Computed values

Formula  System  Method  Result
gaseous Zn(EtCp)⁻  singlet, in loosely held pieces, anion of: (ethylcyclopentadienyl)zinc  ωB97X-D3(BJ)  ZPE 3.761 eV
gaseous Sn(hmds)2  name: bis(bis(trimethylsilyl)amido)tin  ωB97X-D3(BJ)  ZPE 12.565 eV
gaseous CH3CHF⁻  singlet, anion of: 1-fluoroethyl radical  ωB97X-D3(BJ)  ZPE 1.413 eV; lowest normal-mode frequency (harmonic) 274 cm⁻¹; harmonic wavenumber of the highest-frequency mode 3045 cm⁻¹
gaseous 2-C5F8⁺  doublet, cation of: octafluoro-2-pentyne  ωB97X-D3(BJ)  ZPE 1.390 eV
gaseous ZnEtF⁺  doublet, cation of: ethylfluorozinc  ωB97X-D3(BJ)  ZPE 1.729 eV
gaseous BO(OH)⁺  doublet, cation of: hydroxooxoboron  ωB97X-D3(BJ)  ZPE 0.502 eV
gaseous MgCpH⁺  doublet, cation of: (cyclopentadienyl)hydridomagnesium  ωB97X-D3(BJ)  ZPE 2.335 eV
gaseous SiH2(NCMe)⁻  doublet, in loosely held pieces, anion of: (acetonitrile)dihydridosilicon  ωB97X-D3(BJ)  ZPE 1.573 eV